Computed values

PBEsol ΔSCF on HSE06 geometries gives an O atom (bonded to 3 Hf at 1.99 to 2.07 Å; 3.7 Å from the defect's centre; 3.3 Å into the amorphous HfO2 from the other interface) at an O vacancy (charge 0; 5.5 Å into the amorphous HfO2 from the interface) in a stack of HfO2 on SiO2 (both amorphous) (remark: atoms' shifts narrowly missed their lab check; one small model of the interface) an O 1s core-level shift (CLS) referenced to the same atom in the defect-free cell of -0.02 eV, an initial-state term of ΔE_B(O 1s) relative to the same atom in the defect-free model of 0.06 eV and a final-state relaxation contribution to the O 1s BE shift vs. the same atom with no defect of -0.08 eV.
HSE06 on r²SCAN geometries gives an O atom (bonded to 1 In, 1 Ga and 1 Zn; 2.98 Å from the defect) at interstitial H (charge -1; as a hydroxyl; nearest metals Zn at 2.5 Å, In at 2.6 Å, In at 2.7 Å, In at 2.7 Å and In at 2.7 Å) in amorphous InGaZnO4 (cooled at 3 K/ps) (remark: such values missed their lab check; a learned potential made the glass; metals trap two of the electrons, and in HSE06 such forms are almost never as stable as charge +1; includes a lasting rearrangement of the glass) a C_Q (e²qQ/h) of ¹⁷O of 5.48 MHz.
r2SCAN predicts that an In atom (bonded to 4 O and 1 H; to 5 O without the defect; 1.97 Å from the defect) at an O vacancy holding one H (charge -1; as H on metal; the missing O was bonded to 2 In and 1 Ga; nearest metals Ga at 1.9 Å, In at 2.2 Å, In at 2.3 Å, In at 3.0 Å and In at 3.6 Å) in amorphous In-Ga mixed oxide with a molar In-to-Ga ratio of 2:1 (remark: such values missed their lab check, which had only other elements; a learned potential made the glass; it may ionize in a larger cell; metals trap two of the electrons, and in HSE06 such forms are almost never as stable as charge +1; includes a lasting rearrangement of the glass) has a ¹¹⁵In quadrupolar coupling constant C_Q of -177 MHz and an asymmetry parameter η of the electric field gradient tensor of 0.72.
harmonic transition-state theory on r²SCAN+rVV10//rev-vdW-DF2 predicts that the H-transfer step from adsorbed CHCHCHCHCHCH to the Pt(111) surface, CHCHCHCHCHCH* → CHCHCHCHCHC* + H* (remark: the same calculation in rev-vdW-DF2 missed its lab check on barriers) has a lg(k_fwd/s⁻¹) at 200 °C of 7.6, a lg(k_fwd/s⁻¹) at 300 °C of 8.5, a lg(k_fwd/s⁻¹) at 400 °C of 9.2 and a log10 of the site-normalized backward rate constant in s⁻¹ at unit coverages, 300 °C of 5.3.
transition-state theory on RPBE with r²SCAN+rVV10's prefactor gives a single In adatom at an A step (with a square microfacet) of Os(0001) (remark: the same calculation in r2SCAN+rVV10 missed its lab check on barriers) a per-path rate constant for hopping along the foot of the step at 25 °C of 750000 s⁻¹, a per-path rate constant for hopping along the foot of the step at 100 °C of 1.5e+07 s⁻¹, a per-path rate constant for hopping along the foot of the step at 250 °C of 4.9e+08 s⁻¹ and a per-path rate constant for hopping along the foot of the step at 400 °C of 3.3e+09 s⁻¹.
ωB97X-D3(BJ) gives the gas-phase insertion MoCp2Cl2 + SiF2 → Mo(SiClF2)Cp2Cl a Hirshfeld partial charge on Mo in the reaction product of 0.39 e and a Hirshfeld partial charge on Si in the reaction product of 0.29 e.
RPBE predicts that a single Ti adatom on Ag(110) (remark: the same calculation in r2SCAN+rVV10 missed its lab check on barriers; the adatom is metastable, as it's lower once it enters or rearranges the surface) has an adatom migration barrier for hopping in the second most favourable direction of 1.254 eV and an energy barrier for the exchange mechanism with a surface atom of 0.120 eV.
ωB97M-V/SMD//B3LYP-D4 gives the first transition state in the aqueous cleavage of the Si-O bond of Si(OH)2-O in the ring Si(OH)2O(SiH2O)3 (a cluster model of SiO2) by HO2⁻ (keeping its O-O bond) (3 further explicit waters, etchant at 1 mol/L, associative path; at this point: Si-O forms) a Si–O(leaving group) Wiberg bond index of 0.62, an IAO net charge q(Si) of the central atom of 1.88 e, an IAO charge on the leaving O of -1.03 e and a Wiberg index of the developing Si···O bond of 0.22.
harmonic transition-state theory on RPBE//rev-vdW-DF2 gives the elementary step SiH3Cl(ads) → SiH2Cl(ads) + H(ads) on PF3-precovered (2.9 nm⁻²) δ-Ni2Si(100) with Ni termination, indexed in the b < a < c setting (1.05 nm² cell) a log10 of the probability of reaction per impinging gas molecule at 300 °C, provided the layer does not block it of 0.0.
ωB97M-V/SMD//B3LYP-D4 predicts that the intermediate in the aqueous cleavage of the Si-O bond of Si(CH3)(OH)2-OSiH3 (a cluster model of a low-k organosilicate) by HF (6 further explicit waters, etchant at 1 mol/L, associative path; at this point: adduct) has a Si–O(leaving group) Wiberg bond index of 0.57, an IAO net charge q(Si) of the central atom of 1.80 e, an IAO charge on the leaving O of -1.04 e and a WBI of the newly formed Si–F bond of 0.38.
optB88-vdW//rev-vdW-DF2 predicts that the reaction Ru(cymene)(tmm)(g) + 14 HCHO(g) → Ru(s) + 7 C2H2(g) + 14 CO(g) + 17 H2(g) (cymene: p-cymene, tmm: trimethylenemethane) (remark: this method missed its lab check, putting depositions too far uphill) has an electronic energy change of the reaction, ΔE of 21.85 eV, a ΔG at 200 °C with each gas at 1 bar of 3.15 eV, a ΔG at 300 °C with each gas at 1 bar of 0.02 eV and a ΔG at 400 °C with each gas at 1 bar of -3.15 eV.
r²SCAN molecular dynamics gives a recoil event initiated on the selenium sublattice of tungsten diselenide (2H polytype, bonded to 3 W, 150-atom cell at 0 K, at r2SCAN+rVV10's lattice, kicked along [0.7 0.3 -1 0.48], 31° from pointing at a bonded neighbour, on a line that passes 0.9 Å from the Se atom 4.6 Å ahead) a peak displacement of the struck atom (42.8 eV recoil) of 2.92 Å, a peak displacement of the struck atom (51.4 eV recoil) of 5.04 Å, a peak displacement of the struck atom (61.6 eV recoil) of 5.71 Å, a peak displacement of the struck atom (67.5 eV recoil) of 6.03 Å and a peak displacement of the struck atom (74 eV recoil) of 6.14 Å.
HSE06 gives a defect pair of Al substituting for In and Mg substituting for In in bixbyite indium oxide (space group #206) (charge 0, spin 1/2, on the In site with 6 O at a mean 2.18 Å and the In site with 6 O at a mean 2.19 Å, about C1 symmetry, nucleus: In with 6 O at 2.10 to 2.28 Å, 4.67 Å from the atom with the most spin) (remark: a lower, rearranged state exists) a quadrupolar coupling constant C_Q of ¹¹⁵In of -179 MHz, a η_Q of 0.30, a spin density integrated over the atom's Voronoi cell of 0.001 electrons, a PAW-sphere s spin population of the atom of -0.002 electrons, a p contribution to the site's PAW-sphere spin magnetisation of 0.001 electrons and a N_d↑ − N_d↓ in the atom's PAW sphere of 0.003 electrons.
PBE0-D3(BJ)//ωB97X-D3(BJ) gives the gas-phase dissociative ionization e⁻ + RuH(iPr-amd)(CO)2 → RuH(iPr-amd)(CO) + CO⁺ + 2 e⁻ (iPr-amd: N,N'-diisopropylacetamidinato) (remark: not checked against measurements) a thermochemical threshold E_th(0 K) of 16.39 eV.
rev-vdW-DF2 gives the band of the antisymmetric Si-C stretch of CH3 bonded to Si (mixed with the rock of CH3 bonded to Si; the higher in wavenumber of 2 such; 2 modes per cell) at the reacting site after the step SiMe3(NMe2) → SiMe3* + NMe2* on bare GaN(10-10) surface (1.0 nm² cell) (remark: not checked against measurements; the product may have lower forms) a per-cell infrared absorption intensity for light polarized normal to the surface of 0.0 km/mol.
LAK on r²SCAN geometries gives an In atom (neighbours O at 2.05, 2.07, 2.10, 2.16 and 2.18 Å; nearest metal Ga at 2.99 Å; 4.82 Å from the defect) at an O vacancy (charge +1; the missing O was bonded to 3 Ga; nearest metals Ga at 1.9 Å, Ga at 2.0 Å, Ga at 2.4 Å, Ga at 2.9 Å and In at 3.7 Å) in amorphous In-Ga mixed oxide with a molar In-to-Ga ratio of 1:5 (remark: a learned potential made the glass; this form is never the stable one in HSE06) an integrated s spin density within the atom's PAW sphere of 0.002 electrons, a p spin population ρ_p inside the atom's PAW sphere of 0.002 electrons and an atomic d spin population ρ_d within the PAW radius of 0.001 electrons.